Computed values

When LiTaO3 (Cmcm) is calculated with SCAN (remark: doubtful: it includes the strain energy of another functional's geometry), the relative energy E_rel (reference: R3c structure) is 192.7 meV/atom. We ran GGA-PBEsol on LiNbO3 (P4/mbm) (remark: doubtful: it includes the strain energy of another functional's geometry) and found that its relative energy E_rel (reference: R3c structure) is 97.86 meV/atom.